Simulation summary

Compound  Symmetry  System  Theory  Remark  Result
CdIn₂GeAs₄  I-42m, tetragonal  H at an interstitial site (Hᵢ)  HSE06 hybrid DFT  -  transition level above valence band (+1/0) 0.47 eV; transition level below conduction band (+1/0) 0.00 eV
SrSnO₃  Imma, orthorhombic  H at an interstitial site (Hᵢ), Δμ at the growth limit of lowest defect ΔHf  r2SCAN with HSE06 band edges  The perfect crystal gains by a distortion that a defect or a carrier set off in another calculation, so it is probably unstable at 0 K, and these numbers are for the undistorted form  formation energy with Fermi level at valence band top (charge +1) -1.63 eV; formation energy with Fermi level at valence band top (charge 0) 1.82 eV
Cd₀.₇₅Pb₀.₂₅S  P6₃mc, hexagonal  substitutionally disordered alloy  r2SCAN+rVV10  The cell didn't keep the structure that is given, since its atoms moved up to 1.5 Å from their sites, so its values are those of a distorted form  formation energy -0.68 eV per atom
Ca4RuO6  R-3c  neutral Ca vacancy, site 6a at 0 0 0.25, Ca-rich  r2SCAN meta-GGA  -  unrelaxed formation energy 5.68 eV; change of net moment 0.0 μB